Computed values

formula; system; functional; remark; ¹⁷O QCC (C_Q) [MHz]
amorphous InGaZnO4 (cooled at 3 K/ps); "O atom (bonded to 1 In, 1 Ga and 1 Zn; 2.81 Å from the defect) at interstitial H (charge +1; as a hydroxyl; nearest metals Zn at 2.3 Å, Ga at 2.4 Å, Zn at 2.4 Å, In at 2.6 Å and Zn at 2.7 Å)"; HSE06 on r2SCAN geometries; "such values missed their lab check; a learned potential made the glass"; 4.32